compound & space group & functional & bulk modulus B0 [GPa] \\
\hline
ordered Hg0.8Cd0.2Te & P3m1 & r2SCAN+rVV10 & 43 \\
Ga1 Ir3 Mn4 & Pmmm & r²SCAN & 177 \\